DFT results

compound & symmetry & theory & computed least direct gap [eV] \\
\hline
Ag2BiIO6 & R3 & HSE06 & 3.21 \\